With DD-PBE0, we obtain for F on O's site in amorphous InGaZnO4 (at an O site originally bonded to Ga at 1.82 Å, Zn at 2.01 Å, In at 2.11 Å, Fermi level at the conduction band minimum, against ½F2 and ½O2) (remark: a learned potential made the glass; not checked against measurements; one site in one model) an E^f (q = +1) of -0.22 eV.